Simulation summary

Task: estimate the DD-PBE0 on HSE06 geometries result for titanium-site iron (FeTi) in anatase (titanium dioxide) (charge -2, spin 2, about D2d symmetry, nucleus: Ti with 6 O at 1.83 to 2.00 Å, 3.75 Å from the atom with the most spin, mean of 4 alike) (remark: hardly checked against measurements for such a metal).
Answer: isotropic ⁴⁷Ti hyperfine coupling a -0.60 MHz and axial ⁴⁷Ti hyperfine coupling b (A∥ = a + 2b) 0.20 MHz